Calculated properties

| Formula | Space group | System | Method | Work function [eV] |
|---|---|---|---|---|
| MgBi2O6(001) surface | P42/mnm | 9.8 Å thin film | PBEsol+D3(BJ) | 6.6 |